Simulation summary

We ran transition-state theory on rev-vdW-DF2//r2SCAN+rVV10 on the reaction O-H* + Si2Cl6 → O-SiCl3* + SiHCl3 on methylated amorphous SiO2 with 2.8 Si-CH3/nm² and 1.4 OH/nm² (model of SiOCH) (1.45 nm² cell, gas at 10 Pa) (remark: this method missed its lab check on sticking probabilities; one patch of a glass that a learned potential made; the slab may have a lower form; with estimated vibrations) and found that its log10 of the rate constant from the adsorbed state in s⁻¹ at 250 °C is -3.3.